Relaxed structures from a DFT study of Ta on Si's site at the Frank partial of vacancy type in Si (Fd-3m)

They can include metastable forms and reference structures, such as a clean host or a free molecule. Learned potentials proposed many of the starting structures, and made any amorphous part.

The defect in the dipole's cell (Si615Ta, charge -1), relaxed in r2SCAN:
616
Lattice="21.269 -20.057 -2.2998 19.0102 20.057 1.6686 0 0 15.3992" pbc="T T T"
Si 34.033 -6.057 -0.565
Si 34.042 -3.667 -0.578
Si 36.271 -2.789 -0.599
Si 31.852 -7.057 -0.54
Si 29.569 -3.22 -0.497
Si 22.989 -13.391 -0.352
Si 23.019 -11.041 -0.36
Si 29.709 -10.6 -0.441
Si 25.245 -10.174 -0.39
Si 25.276 -7.821 -0.392
Si 20.741 -7.292 -0.359
Si 27.458 -6.827 -0.425
Si 20.738 -4.984 -0.361
Si 27.479 -4.464 -0.408
Si 22.942 -4.209 -0.374
Si 18.601 -1.136 -0.385
Si 18.43 -17.279 -0.32
Si 20.703 -16.528 -0.332
Si 20.734 -14.178 -0.329
Si 16.187 -13.315 -0.287
Si 16.201 -10.952 -0.285
Si 18.482 -10.336 -0.322
Si 18.501 -8.017 -0.335
Si 14.018 -6.875 -0.288
Si 14.035 -4.542 -0.329
Si 16.341 -4.167 -0.348
Si 22.816 -1.924 -0.34
Si 24.941 -1.112 -0.303
Si 11.758 -9.705 -0.183
Si 11.728 -7.319 -0.155
Si 24.948 1.154 -0.226
Si 27.266 1.297 -0.175
Si 7.353 -6.048 -0.075
Si 7.387 -3.632 -0.035
Si 9.657 -2.884 -0.042
Si 0.564 0.39 0.035
Si 2.812 -0.382 0.055
Si 7.307 0.439 0.138
Si 9.543 -0.347 0.245
Si 32.919 -2.871 1.347
Si 13.178 -1.365 1.27
Si 33.065 -0.431 1.291
Si 39.697 -0.379 1.323
Si 30.88 0.381 1.252
Si 37.45 0.393 1.306
Si 30.728 -6.355 1.407
Si 30.757 -3.943 1.384
Si 15.456 -1.137 1.42
Si 30.637 2.937 1.408
Si 32.903 3.663 1.392
Si 32.926 6.084 1.424
Si 26.364 -13.261 1.544
Si 26.392 -10.886 1.53
Si 28.573 -9.889 1.493
Si 28.61 -7.504 1.487
Si 24.119 -7.142 1.539
Si 26.301 -3.87 1.53
Si 19.634 -1.919 1.538
Si 15.433 1.128 1.518
Si 28.546 7.394 1.522
Si 28.514 9.769 1.54
Si 21.854 -17.289 1.592
Si 24.113 -16.492 1.581
Si 17.318 -14.122 1.631
Si 24.136 -14.129 1.57
Si 19.594 -13.422 1.602
Si 19.621 -11.083 1.599
Si 21.873 -10.317 1.57
Si 15.108 -10.091 1.648
Si 21.894 -7.984 1.564
Si 15.107 -7.746 1.63
Si 17.397 -7.239 1.592
Si 17.421 -4.941 1.576
Si 24.117 -4.815 1.55
Si 19.641 -4.224 1.565
Si 12.963 -3.652 1.594
Si 21.785 -1.153 1.58
Si 21.751 1.148 1.627
Si 17.541 1.948 1.583
Si 23.958 4.176 1.632
Si 26.263 4.545 1.608
Si 26.27 6.888 1.597
Si 21.786 8.037 1.644
Si 21.797 10.356 1.649
Si 24.079 10.979 1.616
Si 24.09 13.342 1.631
Si 12.834 -10.641 1.723
Si 26.098 -1.573 1.658
Si 23.91 1.898 1.688
Si 17.36 4.227 1.668
Si 12.771 4.42 1.737
Si 19.56 5.004 1.652
Si 19.547 7.311 1.668
Si 14.988 7.805 1.713
Si 15.018 10.165 1.721
Si 17.246 11.042 1.69
Si 17.273 13.394 1.693
Si 19.529 14.186 1.671
Si 19.556 16.537 1.682
Si 21.83 17.291 1.671
Si 8.407 -6.987 1.836
Si 10.654 -6.364 1.794
Si 10.659 -3.946 1.841
Si 12.798 6.798 1.755
Si 10.56 10.596 1.777
Si 3.971 -3.551 1.92
Si 6.241 -2.799 1.907
Si 27.751 0.107 1.897
Si 10.689 3.145 1.935
Si 6.224 3.659 1.942
Si 6.235 6.052 1.916
Si 8.414 7.053 1.882
Si 6.19 -0.387 2.038
Si 3.952 0.406 1.992
Si 3.988 2.799 1.954
Si 10.562 0.679 2.227
Si 29.725 -0.678 2.997
Si 12.605 -0.118 3.138
Si 36.361 -0.397 3.248
Si 34.148 0.409 3.221
Si 31.867 -7.073 3.326
Si 34.038 -6.054 3.285
Si 34.052 -3.657 3.27
Si 29.597 -3.152 3.27
Si 36.287 -2.791 3.257
Si 34.04 2.824 3.304
Si 36.304 3.571 3.286
Si 29.711 -10.603 3.412
Si 27.477 -6.799 3.42
Si 27.508 -4.421 3.43
Si 16.461 -1.899 3.36
Si 18.606 -1.137 3.45
Si 14.223 1.584 3.437
Si 29.627 3.988 3.362
Si 29.623 6.407 3.407
Si 31.868 7.027 3.365
Si 18.438 -17.277 3.539
Si 20.709 -16.524 3.523
Si 20.738 -14.174 3.523
Si 22.993 -13.385 3.498
Si 23.024 -11.033 3.49
Si 18.476 -10.342 3.528
Si 25.253 -10.162 3.46
Si 18.493 -8.023 3.515
Si 25.287 -7.803 3.457
Si 20.732 -7.299 3.492
Si 20.724 -4.992 3.491
Si 14.034 -4.544 3.52
Si 16.341 -4.168 3.499
Si 22.924 -4.218 3.48
Si 22.765 -1.936 3.522
Si 18.565 1.163 3.5
Si 20.713 1.931 3.541
Si 27.323 3.666 3.543
Si 25.178 7.763 3.527
Si 25.17 10.112 3.53
Si 27.438 10.687 3.477
Si 16.181 -13.322 3.563
Si 16.195 -10.959 3.566
Si 14.016 -6.878 3.56
Si 24.877 -1.12 3.574
Si 13.973 3.868 3.635
Si 20.657 4.238 3.568
Si 16.163 4.819 3.604
Si 22.874 4.953 3.556
Si 16.157 7.146 3.628
Si 22.889 7.253 3.561
Si 18.383 7.994 3.599
Si 18.399 10.327 3.608
Si 20.652 11.098 3.58
Si 20.677 13.437 3.59
Si 16.13 14.135 3.624
Si 22.953 14.143 3.563
Si 16.15 16.5 3.623
Si 18.408 17.299 3.612
Si 11.756 -9.712 3.665
Si 11.726 -7.323 3.693
Si 24.858 1.146 3.659
Si 11.662 7.49 3.695
Si 11.698 9.88 3.696
Si 13.879 10.88 3.656
Si 13.904 13.255 3.654
Si 7.351 -6.044 3.774
Si 7.386 -3.629 3.815
Si 9.657 -2.883 3.807
Si 27.14 1.364 3.774
Si 9.556 6.321 3.806
Si 2.813 -0.382 3.907
Si 0.566 0.391 3.89
Si 7.361 2.874 3.87
Si 9.544 3.891 3.855
Si 7.307 0.439 3.989
Si 9.543 -0.347 4.096
Si 30.732 0.361 4.965
Si 13.186 -1.366 5.118
Si 32.971 -0.423 5.085
Si 30.718 -6.321 5.241
Si 30.732 -3.886 5.206
Si 32.912 -2.863 5.187
Si 39.713 -0.381 5.188
Si 37.475 0.394 5.182
Si 30.615 2.908 5.246
Si 32.885 3.655 5.241
Si 28.574 -9.882 5.341
Si 28.612 -7.492 5.335
Si 15.466 -1.137 5.268
Si 32.916 6.075 5.275
Si 21.855 -17.289 5.446
Si 24.113 -16.491 5.432
Si 24.137 -14.128 5.421
Si 26.365 -13.258 5.394
Si 19.618 -11.086 5.448
Si 26.394 -10.882 5.38
Si 21.872 -10.317 5.419
Si 21.893 -7.985 5.413
Si 17.391 -7.242 5.442
Si 24.12 -7.139 5.387
Si 17.413 -4.945 5.427
Si 24.119 -4.812 5.395
Si 19.631 -4.228 5.417
Si 26.308 -3.862 5.372
Si 12.964 -3.651 5.443
Si 19.602 -1.922 5.39
Si 21.742 -1.151 5.435
Si 15.438 1.128 5.36
Si 17.548 1.947 5.421
Si 26.263 6.898 5.448
Si 28.55 7.359 5.351
Si 28.517 9.747 5.379
Si 17.311 -14.127 5.481
Si 19.589 -13.425 5.452
Si 15.103 -10.095 5.498
Si 15.102 -7.75 5.48
Si 26.065 -1.573 5.514
Si 21.7 1.149 5.484
Si 17.36 4.225 5.515
Si 23.946 4.183 5.482
Si 26.251 4.562 5.466
Si 19.559 5.002 5.499
Si 19.546 7.31 5.516
Si 21.785 8.036 5.491
Si 21.796 10.356 5.497
Si 17.248 11.041 5.541
Si 24.077 10.98 5.461
Si 24.089 13.343 5.478
Si 17.275 13.394 5.545
Si 19.531 14.186 5.522
Si 19.558 16.537 5.534
Si 21.831 17.291 5.522
Si 12.83 -10.645 5.572
Si 10.655 -6.364 5.642
Si 23.843 1.911 5.561
Si 12.773 4.418 5.587
Si 12.799 6.796 5.606
Si 14.99 7.803 5.564
Si 15.021 10.162 5.574
Si 10.566 10.585 5.636
Si 8.408 -6.987 5.68
Si 10.66 -3.946 5.689
Si 8.415 7.05 5.734
Si 3.971 -3.552 5.772
Si 6.241 -2.799 5.759
Si 27.688 0.13 5.781
Si 3.949 0.406 5.846
Si 3.988 2.799 5.806
Si 10.691 3.143 5.785
Si 6.224 3.658 5.793
Si 6.236 6.051 5.767
Si 6.189 -0.387 5.89
Si 10.567 0.678 6.076
Si 29.69 -0.655 6.818
Si 12.612 -0.117 6.986
Si 34.032 -6.046 7.131
Si 34.037 -3.647 7.121
Si 29.581 -3.13 7.116
Si 36.273 -2.788 7.104
Si 36.302 -0.393 7.081
Si 34.06 0.4 7.052
Si 36.29 3.565 7.136
Si 31.858 -7.057 7.162
Si 16.457 -1.899 7.216
Si 34.018 2.817 7.155
Si 29.615 3.975 7.211
Si 31.861 7.023 7.215
Si 22.99 -13.386 7.348
Si 23.023 -11.034 7.339
Si 29.712 -10.601 7.258
Si 25.252 -10.161 7.309
Si 25.286 -7.801 7.305
Si 20.73 -7.301 7.341
Si 27.476 -6.793 7.268
Si 20.723 -4.995 7.339
Si 27.503 -4.415 7.278
Si 22.922 -4.219 7.327
Si 18.6 -1.137 7.313
Si 14.233 1.583 7.285
Si 29.616 6.397 7.252
Si 27.439 10.685 7.315
Si 18.42 -17.28 7.39
Si 20.698 -16.528 7.372
Si 20.733 -14.176 7.372
Si 16.175 -13.324 7.414
Si 16.192 -10.961 7.415
Si 18.474 -10.343 7.377
Si 18.491 -8.024 7.364
Si 14.016 -6.877 7.41
Si 14.033 -4.543 7.37
Si 16.339 -4.168 7.351
Si 22.73 -1.941 7.367
Si 24.83 -1.119 7.417
Si 18.538 1.163 7.354
Si 20.678 1.934 7.399
Si 27.309 3.675 7.397
Si 20.65 4.24 7.419
Si 22.867 4.961 7.408
Si 22.884 7.259 7.411
Si 25.171 7.778 7.375
Si 18.385 7.992 7.45
Si 25.168 10.122 7.377
Si 20.654 11.096 7.43
Si 20.677 13.436 7.441
Si 22.954 14.14 7.414
Si 11.755 -9.707 7.513
Si 11.726 -7.321 7.542
Si 24.812 1.148 7.51
Si 13.975 3.866 7.485
Si 16.165 4.816 7.455
Si 16.159 7.143 7.479
Si 11.666 7.485 7.547
Si 18.4 10.325 7.459
Si 13.88 10.882 7.506
Si 13.907 13.26 7.506
Si 16.133 14.135 7.478
Si 16.155 16.499 7.48
Si 18.412 17.299 7.467
Si 7.354 -6.049 7.623
Si 27.086 1.379 7.639
Si 11.704 9.872 7.551
Si 7.388 -3.632 7.665
Si 9.658 -2.884 7.657
Si 7.362 2.874 7.72
Si 9.546 3.889 7.705
Si 9.558 6.318 7.656
Si 2.815 -0.383 7.765
Si 0.568 0.391 7.753
Si 7.309 0.438 7.838
Si 9.546 -0.348 7.945
Si 30.681 0.359 8.815
Si 30.724 -3.889 9.047
Si 32.896 -2.858 9.044
Si 13.183 -1.365 8.97
Si 32.927 -0.415 8.956
Si 39.676 -0.379 9.034
Si 37.418 0.391 9.03
Si 30.716 -6.32 9.084
Si 15.461 -1.138 9.122
Si 30.598 2.912 9.107
Si 32.87 3.652 9.095
Si 32.91 6.074 9.126
Si 26.364 -13.259 9.242
Si 26.393 -10.883 9.228
Si 28.574 -9.884 9.187
Si 28.612 -7.496 9.179
Si 24.118 -7.14 9.235
Si 24.118 -4.813 9.242
Si 26.301 -3.857 9.22
Si 19.612 -1.92 9.25
Si 15.436 1.128 9.218
Si 28.543 7.38 9.187
Si 28.514 9.76 9.22
Si 21.852 -17.289 9.292
Si 24.112 -16.491 9.28
Si 17.306 -14.129 9.331
Si 24.136 -14.128 9.269
Si 19.585 -13.427 9.3
Si 19.617 -11.087 9.297
Si 21.871 -10.318 9.268
Si 15.107 -10.088 9.347
Si 21.892 -7.985 9.261
Si 15.105 -7.745 9.329
Si 17.395 -7.239 9.293
Si 17.417 -4.942 9.277
Si 19.635 -4.226 9.268
Si 12.964 -3.651 9.293
Si 26.018 -1.571 9.347
Si 21.755 -1.151 9.302
Si 21.674 1.149 9.335
Si 17.544 1.947 9.284
Si 23.94 4.188 9.332
Si 26.241 4.588 9.311
Si 26.256 6.918 9.293
Si 21.786 8.036 9.345
Si 21.798 10.356 9.349
Si 24.079 10.978 9.315
Si 24.091 13.341 9.33
Si 12.833 -10.635 9.421
Si 23.808 1.917 9.411
Si 17.36 4.225 9.369
Si 12.774 4.416 9.438
Si 19.56 5.003 9.353
Si 19.547 7.309 9.369
Si 14.991 7.802 9.414
Si 15.021 10.162 9.424
Si 17.248 11.04 9.392
Si 17.275 13.393 9.399
Si 19.531 14.185 9.374
Si 19.558 16.536 9.388
Si 21.831 17.29 9.375
Si 8.409 -6.991 9.531
Si 10.655 -6.365 9.493
Si 10.66 -3.946 9.54
Si 12.801 6.793 9.459
Si 10.562 10.595 9.477
Si 3.973 -3.553 9.622
Si 6.243 -2.801 9.608
Si 27.63 0.124 9.588
Si 10.691 3.143 9.636
Si 6.226 3.659 9.643
Si 6.237 6.052 9.616
Si 8.416 7.052 9.582
Si 6.194 -0.389 9.74
Si 3.957 0.406 9.696
Si 3.99 2.799 9.656
Si 10.565 0.678 9.927
Si 29.606 -0.686 10.649
Si 12.608 -0.118 10.838
Si 36.25 -0.386 10.947
Si 31.845 -7.047 11.017
Si 34.025 -6.049 10.979
Si 34.026 -3.656 10.971
Si 29.564 -3.152 10.957
Si 36.258 -2.783 10.957
Si 33.974 0.387 10.956
Si 33.993 2.812 11.014
Si 36.27 3.56 10.989
Si 29.709 -10.598 11.109
Si 27.471 -6.809 11.112
Si 27.503 -4.437 11.117
Si 16.458 -1.899 11.069
Si 14.227 1.582 11.14
Si 29.6 4.045 11.054
Si 29.607 6.441 11.087
Si 31.861 7.036 11.063
Si 18.425 -17.282 11.232
Si 20.699 -16.527 11.219
Si 20.733 -14.177 11.22
Si 22.989 -13.388 11.196
Si 23.022 -11.036 11.188
Si 18.483 -10.333 11.227
Si 25.25 -10.166 11.158
Si 18.499 -8.016 11.215
Si 25.283 -7.808 11.151
Si 20.737 -7.295 11.191
Si 20.731 -4.989 11.19
Si 14.035 -4.543 11.22
Si 16.341 -4.167 11.202
Si 22.932 -4.216 11.18
Si 22.766 -1.935 11.233
Si 18.601 -1.136 11.167
Si 18.547 1.163 11.215
Si 27.3 3.706 11.227
Si 25.177 7.771 11.236
Si 25.17 10.116 11.233
Si 27.441 10.681 11.168
Si 16.188 -13.302 11.263
Si 16.203 -10.944 11.265
Si 14.017 -6.876 11.26
Si 24.873 -1.114 11.3
Si 24.787 1.154 11.348
Si 20.689 1.934 11.267
Si 13.975 3.865 11.337
Si 20.654 4.24 11.274
Si 16.164 4.817 11.306
Si 22.872 4.959 11.265
Si 16.159 7.144 11.33
Si 22.888 7.257 11.266
Si 18.385 7.992 11.301
Si 18.401 10.325 11.31
Si 20.655 11.096 11.281
Si 20.678 13.435 11.291
Si 16.126 14.138 11.327
Si 22.956 14.14 11.265
Si 16.141 16.504 11.331
Si 18.401 17.3 11.315
Si 11.757 -9.707 11.365
Si 11.727 -7.32 11.393
Si 27.049 1.421 11.426
Si 11.663 7.492 11.395
Si 11.697 9.883 11.398
Si 13.877 10.884 11.353
Si 13.899 13.261 11.352
Si 7.354 -6.049 11.473
Si 7.388 -3.633 11.515
Si 9.658 -2.884 11.508
Si 9.557 6.321 11.506
Si 2.811 -0.382 11.605
Si 0.561 0.39 11.588
Si 7.363 2.874 11.57
Si 9.545 3.891 11.554
Si 7.311 0.439 11.688
Si 9.546 -0.348 11.796
Si 13.181 -1.366 12.821
Si 32.768 -0.499 12.842
Ta 30.354 0.482 12.812
Si 30.693 -6.316 12.945
Si 30.693 -3.883 12.919
Si 32.886 -2.905 12.906
Si 39.689 -0.381 12.873
Si 37.438 0.39 12.858
Si 32.872 3.702 12.945
Si 28.568 -9.886 13.039
Si 28.599 -7.5 13.034
Si 15.459 -1.138 12.973
Si 30.557 3.1 13.013
Si 32.928 6.107 12.976
Si 21.853 -17.29 13.139
Si 24.112 -16.492 13.129
Si 24.135 -14.13 13.118
Si 19.589 -13.425 13.15
Si 26.363 -13.261 13.092
Si 19.62 -11.085 13.147
Si 26.39 -10.886 13.078
Si 21.873 -10.317 13.118
Si 21.898 -7.984 13.111
Si 17.399 -7.236 13.142
Si 24.125 -7.141 13.086
Si 17.421 -4.939 13.127
Si 24.132 -4.812 13.094
Si 19.639 -4.224 13.118
Si 26.326 -3.87 13.066
Si 12.964 -3.652 13.144
Si 19.617 -1.919 13.101
Si 15.435 1.127 13.07
Si 17.544 1.947 13.139
Si 28.549 7.375 13.053
Si 28.516 9.756 13.078
Si 17.311 -14.126 13.177
Si 15.113 -10.082 13.198
Si 15.109 -7.74 13.181
Si 26.166 -1.569 13.176
Si 21.761 -1.15 13.152
Si 21.707 1.151 13.198
Si 17.36 4.226 13.22
Si 23.954 4.185 13.187
Si 26.26 4.56 13.178
Si 19.561 5.003 13.205
Si 26.266 6.898 13.157
Si 19.548 7.309 13.22
Si 21.787 8.036 13.196
Si 21.798 10.355 13.2
Si 17.247 11.041 13.24
Si 24.079 10.978 13.167
Si 24.091 13.341 13.181
Si 17.273 13.394 13.245
Si 19.529 14.185 13.221
Si 19.556 16.536 13.233
Si 21.83 17.29 13.222
Si 12.84 -10.628 13.274
Si 10.655 -6.364 13.344
Si 27.885 0.096 13.263
Si 23.852 1.913 13.281
Si 12.772 4.419 13.287
Si 12.799 6.797 13.306
Si 14.989 7.805 13.263
Si 15.019 10.165 13.271
Si 10.557 10.603 13.329
Si 8.409 -6.99 13.383
Si 10.66 -3.946 13.39
Si 8.414 7.054 13.431
Si 3.971 -3.552 13.47
Si 6.242 -2.801 13.457
Si 3.952 0.406 13.541
Si 3.989 2.799 13.503
Si 10.69 3.145 13.485
Si 6.225 3.659 13.491
Si 6.236 6.053 13.465
Si 6.19 -0.388 13.587
Si 10.564 0.679 13.776
Si 12.605 -0.118 14.688
Si 34.047 0.376 14.711
Si 30.068 -0.865 14.805
Si 36.296 -0.393 14.771
Si 34.01 2.807 14.837
Si 36.281 3.562 14.83
Si 16.457 -1.899 14.918
Si 31.872 7.046 14.919
Si 14.224 1.583 14.989
Si 29.619 4.091 14.965
Si 29.615 6.471 14.987
Si 27.441 10.682 15.021
Si 18.553 1.163 15.065
Si 20.697 1.933 15.116
Si 27.342 3.634 15.089
Si 20.657 4.239 15.123
Si 22.876 4.957 15.113
Si 22.89 7.256 15.116
Si 25.178 7.77 15.085
Si 18.384 7.994 15.15
Si 25.171 10.116 15.083
Si 20.653 11.097 15.13
Si 20.677 13.436 15.14
Si 22.954 14.141 15.114
Si 13.973 3.868 15.185
Si 16.163 4.819 15.155
Si 16.157 7.146 15.178
Si 11.662 7.492 15.243
Si 11.697 9.881 15.244
Si 18.399 10.326 15.158
Si 13.876 10.885 15.203
Si 13.899 13.262 15.2
Si 16.126 14.137 15.173
Si 16.144 16.501 15.173
Si 18.403 17.299 15.161
Si 7.361 2.875 15.419
Si 9.544 3.891 15.404
Si 9.556 6.322 15.355
